DFT results

| crystal | space group | theory | result |
|---|---|---|---|
| ZnPd₃Ca₄ | Pmm2 | r²SCAN | mean Ca Bader volume 15.3 Å³; mean Pd Bader volume 33.9 Å³; mean Zn Bader volume 29.5 Å³ |
| WBe₃N₄ | Pmn2₁ | r²SCAN shifted to the HSE06 gap | n_∞ 2.45; clamped-ion dielectric permittivity ε(∞) 5.99; refractive index at a wavelength of 589 nm 2.53; birefringence in the long-wavelength limit 0.073; birefringence at 589 nm 0.083; Abbe number 25 |